First-principles data

| Crystal | Space group | Case | Theory | Remark | Result |
|---|---|---|---|---|---|
| WC | P-6m2, No. 187 | isolated [0001] wire in vacuum, 1.33 nm in diameter,, 38 atoms per unit cell, composition W19C19, T = 300 K, transport along the wire axis | PBEsol + non-self-consistent spin-orbit coupling on rescaled r2SCAN geometries | not checked against measurements; partly reconstructed from the ideal cut; functionals differ widely on its moments; the k-mesh may miscount a channel | ballistic-limit conductance (chemical potential shift Δμ = -0.2 eV) 10.4 G₀; ballistic-limit conductance (chemical potential shift Δμ = -0.1 eV) 9.94 G₀; ballistic-limit conductance (chemical potential shift Δμ = +0.1 eV) 11.1 G₀; ballistic-limit conductance (chemical potential shift Δμ = +0.2 eV) 10.5 G₀ |
| CoSi | P2_13, No. 198 | isolated [111] wire in vacuum, 0.98 nm in diameter,, 54 atoms per unit cell, composition Co27Si27, T = 300 K, transport along the wire axis | PBEsol on rescaled r2SCAN geometries | not checked against measurements; partly reconstructed from the ideal cut; the k-mesh may miscount a channel | ballistic Landauer conductance 1.34 G₀; specific ballistic conductance Gb/A 0.138 ×10¹⁵ S/m²; ballistic conductance per unit area relative to bulk 1.77; conductivity normalised by its bulk value at the same constant τ 0.733; G↑/(G↑ + G↓) in the ballistic limit (↑ = majority spin) 52 % |